When a pair made of a S-on-P substitution and a P vacancy (S(P)–V(P)) in cubic indium(III) phosphide in F-43m, No. 216 (charge +1, spin 1/2, about C1 symmetry, nucleus: In with 4 P at 2.55 to 2.56 Å, 4.23 Å from the atom with the most spin) is calculated with DD-PBE0 on HSE06 geometries (remark: this charge is never the stable one), the local spin population from Voronoi analysis is 0.017 electrons.
When the etch step (*C)SiF3 + HF(g) → *CH + SiF4(g) (HF breaking the last Si-C back bond; once the site has reacted with 2 HF) on (0001)-oriented 4H-SiC in which every outermost silicon atom carries one hydrogen atom (0.98 nm² surface cell) is calculated with r2SCAN+rVV10 (remark: not checked against measurements; may include the relief of strain in an etched pit; on the hexagonally stacked one of this polytype's two terraces; other bonds change too), the reaction energy ΔEr (free reactants → free products) is -3.09 eV, the energy of the adsorbed products relative to the separated reactants is -3.44 eV and the desorption energy of the gas-phase product is 0.34 eV.
We ran ωB97M-V/SMD//B3LYP-D4 on the first transition state in the aqueous cleavage of the Sn-O bond of Sn(CH3)(OH)2-OSn(OH)2CH3 (a cluster model of a tin-oxo resist) by H3PO4 (3 further explicit waters, etchant at 1 mol/L, a path on which the metal first binds the new group; at this point: Sn-O forms) and found that its Sn–O(leaving group) Wiberg bond index is 0.42, its central Sn atomic charge (IAO) is 1.84 e, its IAO charge on the leaving O is -0.85 e and its Sn-O WBO (bond being formed) is 0.06.
We ran PW6B95-D3(BJ)//ωB97X-D3(BJ) on the homogeneous gas reaction CoCl2 + SiCl3 → CoCl + SiCl4 (abstraction route) (remark: the same calculation in ωB97M-V missed its lab check on transition metals' reaction enthalpies) and found that its molar reaction enthalpy ΔrH at T = 298 K is -55.3 kJ/mol.
When a pair made of a Si-on-Al substitution and a Zr-on-Al substitution (Si(Al)–Zr(Al)) in wurtzite aluminum nitride (charge 0, spin 1, about C1 symmetry, nucleus: Si with 4 N at 1.71 to 1.79 Å, part of the defect, 3.2 Å from the atom with the most spin) is calculated with PBEsol on HSE06 geometries (remark: the isotropic part lacks core polarization), the Fermi-contact hyperfine coupling a for silicon-29 is -24.8 MHz and the ²⁹Si anisotropic hyperfine parameter b (with A∥ = a + 2b) is 0.86 MHz.
We ran r2SCAN+rVV10//rev-vdW-DF2 on the reaction Ru(PhEt)(chd)* → Ru(cyclo[CH2CHCHCHCHCH])(PhEt)* + H* on Ru(10-15) precovered with 5.9 CO per nm² (1.69 nm² cell, PhEt: ethylbenzene, chd: 1,3-cyclohexadiene) (remark: the same calculation in rev-vdW-DF2 missed its lab check on clean surfaces' barriers) and found that its saddle-point energy with respect to the gaseous reactant is -5.07 eV and its transition-state destabilization relative to the clean surface, both energies referenced to the gas (positive = less stable) is 0.84 eV.
When a Fe-on-Hf substitution (Fe(Hf)) in monoclinic hafnium dioxide in P2_1/c, No. 14 (charge state -2, 4 unpaired electrons, free-carrier scattering neglected, defect concentration 1 × 10²⁰ cm⁻³, directionally averaged) is calculated with r2SCAN + T-matrix and Boltzmann transport (remark: this method missed its lab check on dopants that give free carriers; the defect's scattering is probably a little low; leaves out scattering by the defect's spin or reorientation; the host's anharmonic force constants fit less well than usual), the LTC at room temperature with the defect modelled solely by changes in interatomic force constants is 10.2 W/(m·K).
When the product complex of the gas-phase ligand exchange Zr(CH3)F3 + Al(CH3)3 → Zr(CH3)2F2 + Al(CH3)2F (singlet) is calculated with PBE0-D3(BJ)//ωB97X-D3(BJ) (remark: not checked against measurements), the relative enthalpy at 298 K (vs. separated reactants) is -113.3 kJ/mol.
When a nonpolar o-phase (Pbcn) Hf0.5Zr0.5O2 (001) film with 4 layers of metal ions and vacuum on both sides (indexed with a = 5.0 Å, b = 5.7 Å, c = 5.2 Å, alternating Hf/Zr layers, no adsorbates) is calculated with PBEsol on r2SCAN+rVV10 geometries (remark: not checked against measurements; it may have no barrier to the lower form; only metastable), the surface energy σ (mean of both faces) is 1.6 J m⁻², the energy above the bulk monoclinic (P21/c) polymorph is 842.0 meV per cation and the absolute vacuum-level difference between the two surfaces is 0.00 eV.
When an O atom (bonded to 1 Ga and 2 Zn; 3.07 Å from the defect) at interstitial H (charge -1; as H on metal; nearest metals Zn at 1.7 Å, Zn at 1.8 Å, Zn at 2.7 Å, Zn at 3.0 Å and Zn at 3.3 Å) in amorphous ternary oxide containing gallium and zinc in a mole ratio of 1 to 2 is calculated with r²SCAN (remark: such values missed their lab check; a learned potential made the glass; usually not the lowest form at this charge; includes a lasting rearrangement of the glass), the electric quadrupole coupling constant C_Q of the O-17 nucleus is 4.77 MHz and the ηQ is 0.84.
When K diffusion via vacancies in divanadium nitride in P-31m, No. 162 (replacing vanadium, with a vanadium-site vacancy as its partner) is calculated with r²SCAN (remark: not checked against measurements; activation energies built on it missed their lab check), the activation energy for migration within the (001) plane is 4.55 eV, the upper bound on the barrier to 3D long-range migration, Em is 4.75 eV and the peak energy of the highest impurity–vacancy exchange step, measured from the most strongly bound impurity–vacancy pair is 4.50 eV.
When an O atom (bonded to 3 In; 3.43 Å from the defect) at an O vacancy with one H 2.5 Å away (charge -1; as H on metal; the missing O was bonded to 4 In; the metals nearest to the vacant site are In at 1.9 Å, In at 2.0 Å, In at 2.0 Å, In at 2.4 Å and In at 3.7 Å) in amorphous In-Ga-Zn-O (In:Ga:Zn = 4:1:1) is calculated with r²SCAN (remark: such values missed their lab check; a learned potential made the glass; the structure isn't a minimum in HSE06; it may ionize in a larger cell; metals trap two of the electrons, and in HSE06 such forms are almost never as stable as charge +1; includes a lasting rearrangement of the glass), the electric quadrupole coupling constant C_Q of the O-17 nucleus is 6.29 MHz and the ηQ is 0.25.